Calculated properties

At the r²SCAN level, the indium bismuth oxide InBiO$_4$ (P2/c, #13) shows an average nearest-neighbor distance at the 8-coordinate In site of 2.451 Å.